Calculated properties

Q: What does r2SCAN give for a (Ga2Al)≡N• dangling bond near the Si3N4/polar Al0.25Ga0.75N interfaces (1.0 Å into the Al0.25Ga0.75N from interface 2, the N face, (000-1), of Al0.25Ga0.75N against Si3N4, total charge 0, reaction: N• + H2 → N-H + H) (remark: one path at one site in one model; the bonds that change differ from those named; the released atom ends up bonded, not free; an end point may not be fully relaxed; not checked against measurements)?
A: The reaction energy referenced to isolated reactants, with the products fully separated is 0.57 eV.